BaTiBi3(10-10) (space group P6_3/mmc), 6.5 Å film | DFT (PBEsol) | surface energy γ 0.34 J m⁻²
La3GeN, slab cut parallel to the (100) plane, about 10 Å thick (on the ordered crystal's own axes) | DFT-LDA | electron work function 2.27 eV
MgScGa (space group Pnma) | PET-OMAD-S (machine-learned potential) | compression modulus 62 GPa
ZrAuIn (space group P63mc), W substituting for Zr, 1 in 12 | DFT (PBEsol) | N(E) within ~0.4 eV of E_F 0.500 states/eV per atom
Fe2CoNi4(110) (space group I4/mmm), 5.2 Å film | DFT (PBEsol) | calculated band-gap energy 0.00 eV
BaCa2MgSn2O8 (space group P-3) | DFT (PBEsol) | electron band mass 0.37 m₀
Mn2Ge(10-10) (space group P6_3/mmc), 14.2 Å film | DFT (PBEsol) | electron work function 4.38 eV
Li3NbO4 (space group Pmn2_1), neutral O_i, 32-atom cell | r2SCAN0 | calculated width of the largest electronic gap close to E_F 7.135 eV | calculated HOMO-LUMO energy gap ΔE_HL 7.135 eV
CrCo5Al4(101) (space group P4/mmm), 11.1 Å film | r2SCAN meta-GGA | calculated band-gap energy 0.00 eV
YbMgGe (space group Pnma), neutral Ge_Mg, 24-atom cell | r2SCAN meta-GGA | mean radial shift ⟨Δr⟩ of the defect's first neighbours (negative if inward) -0.017 Å | largest displacement of a host atom 0.256 Å
Sc2AgGa2 (space group P4/mbm), neutral V_Ga, 30-atom cell | DFT (PBEsol) | N(E) within ~0.4 eV of E_F 0.680 states/eV per atom
delta-FeAl3Si2 (space group Pbcn), Ga_Al (10-fold site), 1 in 12 | DFT-LDA | N(E) within ~0.4 eV of E_F 0.260 states/eV per atom
La2Pd4As3Te (space group C222) | HSE06 hybrid DFT | N(E) within ~0.4 eV of E_F 0.373 states/eV per atom
Y5Zr3N8 (space group R-3m), Hf_Zr, 1 in 6 | r2SCAN+D3(BJ)+SOC (remark: doubtful: it includes the strain energy of another functional's geometry) | ΔE_sub 0.01 eV
Ir3Co (space group Pmmm), Ru_Co, 12.5% Ru | DFT (PBEsol) | N(E) within ~0.4 eV of E_F 1.112 states/eV per atom | electron spin polarization in an energy window around E_F -4.13 % | net μ_spin per cell 8.113 μB | largest local magnetic moment (spin contribution) 1.186 μB
Hg2AsCl2 (space group C2/m), neutral As_i, 40-atom cell | r2SCAN meta-GGA | largest displacement of a host atom 1.646 Å
BaBiO3 (space group R3), Se_Bi (site 2 of 2), 1 in 8 | DFT (PBEsol) (remark: doubtful: two programs disagree under PBEsol) | net μ_spin per cell 1 μB
ScIn3Ga2Al4N10 (space group C2) | r2SCAN meta-GGA | cell volume per atom 12.4 Å3/atom
IrPt (space group P4/nmm), neutral V_Ir, 32-atom cell | HSE06 hybrid DFT | N(E) within ~0.4 eV of E_F 0.753 states/eV per atom
Ti4GeSi (space group P4/mcc), neutral V_Ge, 24-atom cell, from the pure elements | N12 | ΔE_f 3.29 eV
Pb2Sn2SeS2Te (space group Amm2) | r2SCAN+rVV10+SOC | cell volume per atom 27.3 Å3/atom
Ta3NbV(100) (space group C2/m), 13.2 Å film | DFT (PBEsol) | N(E) within ~0.2 eV of E_F 1.525 states/eV per atom
GaGeSe (space group R-3m), nanosheet, 1 layer | PBEsol+D3(BJ) | CBM depth below vacuum 4.43 eV
RbLi2SbBr6 (space group R-3) | HSE06 hybrid DFT | calculated band-gap energy 3.71 eV